Simulation summary

Compound & Symmetry & Method & Calculated VBM–CBM gap [eV] \\
\hline
KNbO3 & Pm-3m & PBEsol & 1.51 \\